First-principles data

Q: What does GGA-PBEsol give for I substituting for Se (next to 1 As and 1 Se) in As2Se5 (Fdd2) (1 in 20)?
A: The substitution energy is 0.27 eV.